{"formula": "Al(CH3CH(CH2)CH3)3 adsorbed on Al/Ni-terminated NiAl(110) precovered with 1.8 CH2CHCH2 per nm²", "case": "supercell area of 1.64 nm²", "xc": "rev-vdW-DF2", "d_min(Al–Ni), adsorbate Al to surface Ni [Å]": 2.59, "nearest-neighbor distance from adsorbate Al to surface Al [Å]": 2.71, "d_min(C–Al), adsorbate C to surface Al [Å]": 2.25, "maximum Al-C bond length within the adsorbate [Å]": 2.28, "longest C-C bond length in the adsorbate [Å]": 1.55}
{"formula": "4H-SiC", "case": "P_{Si}–Ge_{Si} complex, 4H polytype, charge +1, on the Si site with 4 C at 1.89 to 1.90 Å and the Si site with 4 C at 1.88 to 1.89 Å, atom: Ge with 4 C at 1.95 to 1.99 Å, part of the defect", "xc": "PBEsol ΔSCF on r2SCAN geometries", "remark": "such values missed their lab check", "ΔE_B(Ge 2p) relative to Ge_Si (q = 0) [eV]": 0.45}
{"formula": "cubic diamond (C)", "case": "H_{i}–S_{C} complex, charge 0, spin 1/2, about Cs symmetry, nucleus: C with 3 C at 1.47 to 1.55 Å and 1 S at 1.71 Å, 1.71 Å from the atom with the most spin, mean of 2 alike", "xc": "HSE06", "isotropic ¹³C hyperfine coupling constant [MHz]": 65.2, "b(¹³C) (where A∥ = a + 2b) [MHz]": 7.47, "atomic spin population (Voronoi partitioning) [electrons]": 0.081, "s-projected spin magnetization within the atom's PAW sphere [electrons]": 0.009, "p contribution to the site's PAW-sphere spin magnetisation [electrons]": 0.032}
{"formula": "(OH + H)/Si0.5Ge0.5(100) (Si–OH and Ge–H on each dimer, alternate sides of the row)", "case": "surface O atom (bonded to H and Si, and to B of the adsorbate; level with the adsorbate-free surface's top heavy atom) beside intact adsorbed BF3, θ = 0.82 nm⁻²", "xc": "PBEsol ΔSCF on r2SCAN+rVV10 geometries", "remark": "its lab check passed, but had no case like this; one random arrangement of the alloy", "binding energy E_b of the oxygen 1s level with respect to the vacuum level of the surface without adsorbates (calibrated to one measured line) [eV]": 538.43}
{"formula": "amorphous gallium zinc oxide with an atomic Ga:Zn ratio of 1:5", "case": "O atom (bonded to 4 Zn; 3.55 Å from the defect) at an O vacancy (charge 0; the missing O was bonded to 1 Ga and 3 Zn; nearest metals Zn at 1.6 Å, Ga at 1.6 Å, Zn at 2.4 Å, Zn at 2.4 Å and Ga at 3.2 Å)", "xc": "HSE06 on r2SCAN geometries", "remark": "such values missed their lab check; a learned potential made the glass", "oxygen-17 quadrupolar coupling C_Q [MHz]": 2.06}
{"formula": "gas-phase conversion of WO2Cl2 to WO2(CH3S)Cl via protonolysis by CH3SH with release of HCl", "xc": "ωB97X-D3(BJ)", "length of the new tungsten–sulfur bond in the first reaction product [Å]": 2.29, "Mayer bond order of the first product's new tungsten–sulfur bond": 1.22, "q_Hirshfeld(W) in product 1 [e]": 0.71, "interatomic distance R(H-Cl) of the newly created bond in the second product [Å]": 1.28, "BO_Mayer(H–Cl) of the new bond in product 2": 0.99}
{"formula": "amorphous indium zinc oxide with an atomic In:Zn ratio of 1:2", "case": "O atom (bonded to 1 In and 3 Zn; 3.60 Å from the defect) at an O vacancy with one H 2.6 Å away (charge -1; as H on metal; the missing O was bonded to 2 In and 1 Zn; the metals nearest to the vacant site are Zn at 1.7 Å, In at 1.7 Å, In at 1.9 Å, In at 3.2 Å and Zn at 3.7 Å)", "xc": "r²SCAN", "remark": "not checked against measurements; a learned potential made the glass; metals trap two of the electrons, and in HSE06 such forms are almost never as stable as charge +1; without the cell's charged background, about 0.2 eV higher per unit of positive charge; with the core hole its sign may differ", "initial-state O 1s core-level binding energy shift relative to the O average in the defect-free film [eV]": 0.26, "initial-state oxygen 1s core-electron binding energy minus that of the same atom without the defect [eV]": -0.16}
{"formula": "hydroxylated α-cristobalite SiO2(101) (single silanols, 4.9 OH/nm²)", "case": "band of the O-H stretch of OH bonded to Hf and O (one mode per cell) at the reacting site after the step O-HfCl3* + H2O2 → O-HfCl2(OOH)* + HCl (earlier: HfCl4 binds at O-H and loses Cl as HCl), 1.6 nm² surface cell", "xc": "r2SCAN+rVV10", "remark": "the product may have lower forms", "mean bond length ⟨r⟩ of the stretching bonds [Å]": 0.973, "Cartesian interatomic force constant along the bond [eV/Å²]": 46.4}
{"formula": "sixfold-coordinated site on GaF3(01-12)", "case": "reaction Ga(acac)2* + F* + Hacac(g) → Ga(acac)3* + HF(g) at a top Ga atom (originally bonded to 6 F), 2.01 nm² supercell", "xc": "RPBE//r2SCAN+rVV10", "remark": "not checked against measurements; a state may be metastable", "ligand-uptake reaction energy [eV]": 1.61}
{"formula": "ZrSiO4", "sg": "I41/amd", "case": "Y on Zr's site, charge +1, spin 1, about C1 symmetry, nucleus: O with 1 Si at 1.66 Å and 2 Zr at 2.22 to 2.28 Å, 2.45 Å from the atom with the most spin", "xc": "DD-PBE0 on HSE06 geometries", "isotropic hyperfine interaction with the oxygen-17 nucleus [MHz]": -19.7, "anisotropic part b of the ¹⁷O hyperfine interaction (A∥ = a_iso + 2b) [MHz]": -23.9, "nuclear quadrupole coupling constant of ¹⁷O [MHz]": 3.82, "atomic spin population (Voronoi partitioning) [electrons]": 0.288}
{"formula": "zinc-blende GaP", "case": "Tc on Ga's site, charge -1, spin 1/2, about C3v symmetry, nucleus: Ga with 4 P at 2.34 to 2.36 Å, 3.79 Å from the atom with the most spin, mean of 3 alike", "xc": "HSE06", "remark": "rough, as it's sensitive to the k-mesh; the isotropic part lacks core polarization", "principal value of A(⁶⁹Ga) closest to zero [MHz]": -24.3, "middle principal value of A(⁶⁹Ga) by magnitude [MHz]": -26.3, "largest-magnitude principal value of the ⁶⁹Ga hyperfine tensor [MHz]": -30.5}
{"formula": "bixbyite In2O3", "sg": "Ia-3", "case": "interstitial F next to interstitial H, net spin 1 μB at charge +1 and 0 μB at charge 0", "xc": "DD-r2SCAN + one-dimensional multiphonon theory with HSE06 coupling", "remark": "other routes probably dominate; such values missed their lab check badly, and real capture can be far faster", "direct non-radiative multiphonon capture cross-section for electrons at room temperature, defect initially in charge state +1 [cm²]": 1.4e-20}